Simulation summary

When the surface reaction MoO(NH3)(ads) → MoO(ads) + NH3(ads) on Mo/N-terminated β-Mo2N(001) is calculated with optB88-vdW//rev-vdW-DF2 (remark: this method puts whole depositions too far uphill; the program warned about an electronic state), the reaction energy (each species adsorbed separately) is 0.19 eV.

We ran r2SCAN meta-GGA on a Zn atom (with a share of the trapped electrons; neighbours O at 1.97, 1.99 and 2.17 Å; nearest metal Ga at 2.66 Å; 1.49 Å from the defect) at an O vacancy (charge 0; the missing O was bonded to 1 Ga and 2 Zn; nearest metals Zn at 1.5 Å, Ga at 1.7 Å, Zn at 1.9 Å, Zn at 3.2 Å and Zn at 3.5 Å) in amorphous InGaZnO4 (cooled at 3 K/ps) (remark: not checked against measurements; a learned potential made the glass; with the core hole its sign may differ) and found that its initial-state Zn 1s binding-energy shift (relative to its element's mean in the defect-free film) is 0.62 eV and its initial-state Zn 1s binding-energy shift (relative to the same atom without the defect) is 0.86 eV.

We ran ωB97X-D3(BJ) on gaseous Sc(HCOO)Cp2 and found that its dipole moment is 0.60 D.

When the gas-phase dissociative ionization e⁻ + SiI(NMe2)3 → SiI(NMe2)2 + NMe2⁺ + 2 e⁻ is calculated with B2GP-PLYP-D3(BJ)//ωB97X-D3(BJ) (remark: not checked against measurements; a ground state's spin is unsure; the ion is taken intact, though it has a lower isomer), the thermochemical threshold energy at 0 K is 12.89 eV.

We ran r2SCAN meta-GGA on substitutional O (O_Al) in the off-centre configuration in Al3 Hf1 (space group I4/mmm) (Al(4d) site in the D0_22 phase) (remark: another form has nearly the same energy) and found that its relaxation volume (256-site supercell) is 5.5 Å³, its distance from the defect atom to the nearest Al atom is 1.82 Å, its displacement of the O defect atom from the center of its site is 1.47 Å and its Bader charge of the O defect atom is -1.54 e.

When one NO molecule in OSG (SiCOH) with two methyl groups per three Si atoms (modeled as Si27C18O45H54) (lowest-energy site in one cell, centered 2.52 Å from the nearest atom of the pristine glass, shortest contact N–O 2.68 Å) is calculated with PBE0-D3(BJ) on r²SCAN+rVV10 geometries (remark: not checked against measurements; the glass is a bond-switching model; the search can miss sites where the gas takes an electron or reacts; a structure isn't fully relaxed), the solution energy (from the free gas, negative if bound) is -0.20 eV.

We ran r²SCAN+rVV10 on one Ta atom on free-standing monolayer 1T-PtSe2 with two Se vacancies, one in each face and as close as they can be (remark: this method missed its lab check; may not be converged; a lower state that displaces an atom of the sheet isn't counted) and found that its binding energy (at its deepest site, against the free atom, positive if bound) is 8.38 eV and its energy relative to bulk Ta (at its deepest site) is -0.07 eV.

We ran DD-r²SCAN on the point defect Cd(Si) in Si (most stable geometry for each charge state) (remark: the spin is unsure) and found that its relaxation volume (charge 0) is 10.2 Å³, its slope of the formation energy with tensile biaxial strain in the (001) plane (charge 0) is -80 meV/%, its slope of the formation energy with tensile strain under uniaxial stress along [110] (charge 0, minimum over orientations) is -66 meV/% and its slope of the formation energy with tensile strain under uniaxial stress along [110] (charge 0, maximum over orientations) is -9 meV/%.

When the reaction Ru(tmm)(CO)3 → Ru(tmm)(CO)3* (between the inhibitors; Ru(tmm)(CO)3 = tricarbonyl(trimethylenemethane)ruthenium) at a full inhibitor layer of butylamine (bound by BuNH2 → C4H10N* + ½ H2; 2.5 per nm²) on bare Ru(0001) (1.57 nm² cell, gas at 10 Pa) is calculated with transition-state theory on r²SCAN+rVV10 (remark: not checked against measurements; from a constrained structure, not a true saddle; the inhibitors move aside, over an unknown barrier; the top may be a constrained point on the way into the layer; with estimated vibrations), the log10 of the net rate per site in s⁻¹, ignoring competing reactions (150 °C) is -4.2, the log10 of the net rate per site in s⁻¹, ignoring competing reactions (250 °C) is -3.6 and the log10 of the net rate per site in s⁻¹, ignoring competing reactions (350 °C) is -3.1.

When a free pair of neutral hydrogen and molybdenum atoms (state: lowest found, energy reference: free atoms) is calculated with scalar-relativistic CCSD(T) (remark: not checked against measurements), the interaction energy (1.3 Å apart) is -0.590 eV and the interaction energy (1.4 Å apart) is -1.538 eV.

We ran r²SCAN+rVV10 on a free-standing (110) film of 8 cation layers cut from polar orthorhombic (Pca21) HfO2 (polar axis c, with 1 HCl taken up on each face per 36 Å² cell) (remark: not checked against measurements) and found that its spacing between cation layers 1 and 2 (counted from the surface, mean of both faces) is 1.445 Å, its spacing between cation layers 2 and 3 (counted from the surface, mean of both faces) is 2.117 Å, its spacing between cation layers 3 and 4 (counted from the surface, mean of both faces) is 1.539 Å and its spacing between cation layers 4 and 5 (counted from the surface, mean of both faces) is 2.071 Å.

We ran rev-vdW-DF2 on atomic hydrogen adsorbed on the silicon-terminated (10-12) surface of TaSi2 (lowest-energy site at a coverage of 1.0 H/nm²) (remark: this method missed its lab check on pure metals) and found that its adsorption energy (H taken from gaseous ½ H2, negative if exothermic) is -0.34 eV.

We ran CCSD(T)//ωB97X-D3(BJ) on dissociative electron capture by gaseous SiHF2Cl to give SiF2Cl⁻ and atomic hydrogen (remark: not checked against measurements) and found that its thermochemical threshold energy at 0 K is 1.54 eV.

We ran r²SCAN+rVV10 on the reaction Si-O + H2 → Si-H + H-O of one molecule with one Si-O bond in amorphous SiOCN (hydrogen content 11 at.%, cell composition Si40O40N18C10H14) (at one 1.63 Å bond picked as typical, with the attacked Si bonded to 3 O and 1 C, and the leaving O to 2 Si at an angle of 160° to the bond, before the molecule comes) (remark: the glass is a bond-switching model) and found that its Bader charge of the attacked Si is 3.14 e and its Bader charge of the leaving O is -1.64 e.

When NH3-assisted hydrolysis of the Si–O bond in the SiO2 cluster model Si(OH)F2-OSiH3 in aqueous solution (3 added explicit waters, c(etchant) = 1 mol/L, along the associative path) is calculated with ωB97M-V/C-PCM//B3LYP-D4 (remark: this method missed its lab check), the Gibbs energy barrier at 25 °C (largest rise from the reactants or any minimum reached first) is 58.6 kJ/mol and the log10 of the Eyring rate per bond in s⁻¹ (25 °C, 1 mol/L of etchant) is 2.5.

When the reaction SiFI2* → SiI2* + F* on Si-terminated C54-TiSi2(111) is calculated with optB88-vdW//rev-vdW-DF2 (remark: the same calculation in rev-vdW-DF2 missed its lab check), the activation barrier from the adsorbed reactant is 0.52 eV.

We ran HISS on an As dangling bond (backed by two Ga and one As) with added H near the interface of Al2O3 on As-terminated GaAs(001) (in the GaAs layer, 1.2 Å from its lower arsenic-terminated (001) boundary with Al2O3 (interface 2)) (remark: one site in one model; shallow levels aren't counted; a lower structure may be missing) and found that its stable charge across the gap of GaAs is 0.00 e.

When the gas-phase dissociative ionization e⁻ + AlH2(iBu) → AlH2⁺ + iBu + 2 e⁻ is calculated with CCSD(T)//ωB97X-D3(BJ) (remark: not checked against measurements), the thermochemical threshold energy at 0 K is 10.43 eV.

When a surface Al atom (bonded to 3 O, and to F of the adsorbate; 0.6 Å below the adsorbate-free surface's top heavy atom) beside reacted HF (split into F (on Al) and H (on O)) on clean surface of Al2O3 in the amorphous phase (θ = 0.90 nm⁻²) is calculated with r²SCAN ΔSCF on r²SCAN+rVV10 geometries (remark: its lab check passed, but had no case like this; one small patch, and a learned potential made the glass; other products may be lower), the core-level Al 2p3/2 binding-energy shift (relative to the substrate's own line) is 0.44 eV, the initial-state part of the Al 2p3/2 shift (relative to the substrate's own line) is -0.09 eV and the final-state (screening) part of the Al 2p3/2 shift (relative to the substrate's own line) is 0.53 eV.

When an O atom (bonded to 1 In, 1 Ga and 1 Zn; to 2 Ga and 1 Zn without the defect; 2.63 Å from the defect) at interstitial H (charge -1; as H on metal; nearest metals Zn at 1.7 Å, Ga at 1.9 Å, Zn at 2.6 Å, Ga at 2.9 Å and In at 3.0 Å) in amorphous 1:2:1 indium-gallium-zinc oxide is calculated with LAK on r²SCAN geometries (remark: such values missed their lab check; a learned potential made the glass; usually not the lowest form at this charge; includes a lasting rearrangement of the glass), the quadrupole coupling C_Q of ¹⁷O is -3.75 MHz.

When the gas-phase reaction GaH2(NiPr2) → GaH3 + iPrN=CMe2 is calculated with PBE0-D3(BJ) (remark: not checked against measurements), the activation enthalpy at 298 K (one step) is 126.7 kJ/mol and the activation entropy at 298 K and 1 bar (one step) is -5 J/(mol K).

When Al2 B2 Ru3 (space group Cmmm) (r²SCAN meta-GGA geometry, axes labelled b, a, c from longest to shortest) is calculated with PBEsol + Boltzmann transport with a constant mean free path (remark: not checked against measurements), the transverse orbital magnetoresistance Δρ/ρ (averaged over three axes, with field times mean free path at 100 T nm) is 0.88 %, the transverse orbital magnetoresistance Δρ/ρ (averaged over three axes, with field times mean free path at 1000 T nm) is 34 %, the longitudinal orbital magnetoresistance Δρ/ρ (averaged over three axes, with field times mean free path at 100 T nm) is 0.28 % and the longitudinal orbital magnetoresistance Δρ/ρ (averaged over three axes, with field times mean free path at 1000 T nm) is 7.7 %.

We ran r²SCAN+rVV10 on magnesium-doped wurtzite ZnO (16.7% of cation sites) ((0001) film, +1% epitaxial strain, one Zn40Mg8O48 SQS supercell) and found that its mean Bader charge of Zn is 1.28 e, its mean Bader charge of Mg is 1.74 e and its mean Bader charge of O is -1.36 e.

We ran DFT (PBEsol) on Nb3Si (space group I-4) (r2SCAN structure) and found that its mean Fermi velocity is 1.66 ×10⁵ m/s.

When the reaction Ni(iPr-amd)2* → Ni(iPr-amd)* + iPr-amd* on Si-terminated NiSi2(111) (iPr-amd: N,N'-diisopropylacetamidinate) is calculated with r²SCAN+rVV10//rev-vdW-DF2 (remark: the same calculation in rev-vdW-DF2 missed its lab check; the path may rise further; only an estimate, as no saddle converged), the activation barrier from the adsorbed reactant is 1.89 eV and the energy of the transition state relative to the gas-phase reactant is -1.46 eV.

When V_O in an Mo(110)/m-HfO2(010)/Mo(110) stack (within the monoclinic HfO2 layer, d = 4.4 Å from the electrode's outermost plane, interface 1, 3 Hf neighbours, 9.4×10¹³ cm^-2) is calculated with LAK (remark: one site in one model), the number of Bader electrons that the electrode gains from the defect is 0.28.

We ran ωB97M-V//ωB97X-D3(BJ) on the gas-phase dissociative electron attachment e⁻ + ScCl2(SMe) → ScCl2 + SMe⁻ (remark: not checked against measurements; unsure, as CCSD(T) disagrees) and found that its thermochemical threshold energy at 0 K is 1.81 eV.

When the gas-phase dissociative ionization e⁻ + AlMe(OEt) → AlMe⁺ + OEt + 2 e⁻ is calculated with ωB97M-V//ωB97X-D3(BJ) (remark: not checked against measurements; a structure keeps a stray imaginary mode), the thermochemical threshold energy at 0 K is 10.89 eV.

When MoB (space group I41/amd) (r2SCAN structure) is calculated with PBEsol + Boltzmann transport with a constant mean free path (remark: the same calculation in r2SCAN missed its lab check), the apparent carrier density from the size of the mean Hall coefficient at 295 K is 4.73 ×10²² cm⁻³ and the Hall mobility at 295 K per nm of mean free path is 1.27 cm²/(V s).

We ran ωB97M(2)//PBE0-D3(BJ) on the gas-phase reaction SiH3OH → SiH2O + H2 (remark: not checked against measurements) and found that its reaction enthalpy at 298 K is 183.6 kJ/mol.

We ran r²SCAN+rVV10 on Cl2 adsorbate on a clean Cu2O(111) substrate (coverage 0.81 per nm², reacted: split into 2 × Cl (on Cu), 1 Cl-Cl bond opened) (remark: the gap nearly closes, so it's sensitive to the cell and method; distant slab atoms move, so it may depend on the cell's size; the surface is metastable, as it has a lower form) and found that its net Bader charge on the adsorbate's original atoms is -1.06 e and its vacuum level shift on adsorption is 0.41 eV.

When gaseous Se(iPr)Cl (name: chloro(isopropyl)selenium) is calculated with PBE0-D3(BJ)//ωB97X-D3(BJ) (remark: not checked against measurements), the vertical ionization energy is 8.49 eV, the adiabatic ionization energy is 8.38 eV, the vertical electron affinity is 0.16 eV, the adiabatic electron affinity is 1.46 eV and the anion vertical detachment energy is 2.87 eV.